When Mg8ZnCdO10 [R-3m] is calculated with hybrid DFT (HSE06) (remark: doubtful: it includes the strain energy of another functional's geometry), the mixing energy relative to Mg4ZnO5 and Mg4CdO5 in the R-3m structure is 2.171 meV/atom. When Ta at the Zr position (site 1 of 2) in a sheet of Zr2N2ClBr (1 in every 8 substituted) is calculated with HSEsol (remark: doubtful), the M_tot per cell is 0.500 μ_B and the largest atomic spin magnetic moment is 0.066 μ_B. We ran r2SCAN+D3(BJ)-ATM on a sheet of MoReS4 [Pm] (4 layers) and found that its cleavage energy Ecl is 0.3 J/m^2. We ran DFT-LDA on Hg at the Ga position in Li2IrGa [F-43m] (1 in every 8 substituted) (remark: doubtful: it includes the strain energy of another functional's geometry) and found that its substitution energy E_sub is 1.2 eV. When Hf2SSe2Te [P3m1] is calculated with r2SCAN+rVV10 (remark: doubtful), the electronic DOS in a window of about ±0.4 eV centered on the Fermi energy is 0.118 states/eV per atom. When a neutral Sb vacancy in Cu4SbAs [P4mm] (24-atom cell, from the pure elements) is calculated with DFT (PBE), the E_f is 1.4 eV. We ran DFT (PBE) on P substituting for N (site 1 of 3) in Ti8CN7 [Cmmm] (7.14% P) and found that its electronic DOS in a window of about ±0.4 eV centered on the Fermi energy is 0.416 states/eV per atom. We ran DFT (PBE) on the CdHgZnS3 (010) surface [Cm] (8.1 Å slab) and found that its EA is 4.5 eV. We ran DFT (PBE) on the titanium orthosilicate (010) surface [Cmmm] (6.4 Å slab) and found that its surface energy per unit area is 0.7 J/m^2. When the Zr2RuFeSe2 (11-20) surface [R3m] (8.4 Å slab) is calculated with RPBE (remark: doubtful), the work function Φ is 3.0 eV. We ran MACE-MPA-0 (machine-learned potential) on the Cs2AgGaCl6 (11-20) surface [P-3m1] (14.8 Å slab) and found that its surface energy per unit area is 0.1 J/m^2. When LaLuAl2O6 [I-42m] is calculated with SevenNet-l3i5 (machine-learned potential), the formation energy per atom is -3.3 eV atom⁻¹. When Ag10P2S8ICl3 [Cm] is calculated with MACE-MPA-0 (machine-learned potential), the formation energy per atom is -0.3 eV atom⁻¹. We ran PET-OMat-S (machine-learned potential) on Co3Ni2Si10 [R-3m] and found that its Voigt–Reuss–Hill shear modulus is 57.60 GPa, its Young's modulus (Voigt–Reuss–Hill average) is 154.1 GPa, its elastic modulus C11 is 243.1 GPa, its elastic modulus C12 is 120.8 GPa, its elastic modulus C13 is 111.3 GPa and its elastic modulus C33 is 248.4 GPa. We ran DFT (r2SCAN) on Se substituting for S in a sheet of TaS2 (1 in 24) and found that its work function Φ is 5.1 eV. When Hg at the Al position (site 4 of 4) in GaAl2N3 [Cm] (1 in every 12 substituted) is calculated with PBEsol+D3, the M_tot per cell is 0.977 μ_B and the largest atomic spin magnetic moment is 0.234 μ_B.